monoclinic HfYLa₂P₄ (P2/m) was studied in r2SCAN meta-GGA, where its EFG tensor eigenvalue Vzz for Y equals 0.77 ×10²¹ V/m², its EFG asymmetry (Y) equals 0.64, its EFG tensor eigenvalue Vzz for Hf equals -3.95 ×10²¹ V/m², its EFG asymmetry (Hf) equals 0.46, its magnitude of e²qQ/h at the Hf site equals 322 MHz and its highest-frequency Hf NQR line equals 67.4 MHz.
triclinic CaAs₂S₄ (P1) was studied in r²SCAN+rVV10, where its EFG tensor eigenvalue Vzz for Ca equals -1.38 ×10²¹ V/m², its EFG asymmetry (Ca) equals 0.13, its magnitude of e²qQ/h at the Ca site equals 1.36 MHz and its highest-frequency Ca NQR line equals 0.292 MHz.
trigonal Zr₃TeCl₇ (P3m1) was studied in r²SCAN+rVV10, where its EFG tensor eigenvalue Vzz for Zr equals -2.55 ×10²¹ V/m², its EFG asymmetry (Zr) equals 0.17, its magnitude of e²qQ/h at the Zr site equals 10.8 MHz, its highest-frequency Zr NQR line equals 3.23 MHz, its EFG tensor eigenvalue Vzz for Te equals 3.56 ×10²¹ V/m² and its EFG asymmetry (Te) equals 0.04.
Within r²SCAN+rVV10, monoclinic BiYRb₂Se₄ (P2/m) is found to have an EFG tensor eigenvalue Vzz for Y of 1.62 ×10²¹ V/m², an EFG asymmetry (Y) of 0.02, an EFG tensor eigenvalue Vzz for Bi of 4.40 ×10²¹ V/m², an EFG asymmetry (Bi) of 0.49, a magnitude of e²qQ/h at the Bi site of 44.9 MHz and a highest-frequency Bi NQR line of 7.34 MHz.
tetragonal InRh₄Sr₂Ge₃ (P-4m2) was studied in r2SCAN meta-GGA, where its EFG tensor eigenvalue Vzz for Sr equals 2.24 ×10²¹ V/m², its EFG asymmetry (Sr) equals 0.09, its magnitude of e²qQ/h at the Sr site equals 16.5 MHz, its highest-frequency Sr NQR line equals 2.75 MHz, its EFG tensor eigenvalue Vzz for In equals -4.29 ×10²¹ V/m² and its EFG asymmetry (In) equals 0.00.
Within r2SCAN meta-GGA, trigonal PaPb₂Ba₃O₉ (P-3m1) is found to have an EFG tensor eigenvalue Vzz for Pb of -0.84 ×10²¹ V/m² and an EFG asymmetry (Pb) of 0.00.
Within r2SCAN meta-GGA, monoclinic AgPt₅Pd₁₂ (C2/m) is found to have an EFG tensor eigenvalue Vzz for Ag of -0.65 ×10²¹ V/m² and an EFG asymmetry (Ag) of 0.82.
Within r2SCAN meta-GGA, tetragonal Zn₅MgSc₄ (P4/mmm) is found to have an EFG tensor eigenvalue Vzz for Mg of -0.70 ×10²¹ V/m², an EFG asymmetry (Mg) of 0.00, a magnitude of e²qQ/h at the Mg site of 3.37 MHz and a highest-frequency Mg NQR line of 1.01 MHz.